DFT results

Within DFT-HSE06, monoclinic CsInTe$_{2}$ (space group C2/c, monoclinic) is found to have a calculated direct gap E$_{g}$^dir of 2.25 eV. orthorhombic CsTmZnTe$_{3}$ (space group Cmcm, orthorhombic) (r2SCAN+rVV10 optimized structure) was studied in HISS (remark: 4f levels left out), where its calculated direct gap E$_{g}$^dir equals 2.38 eV.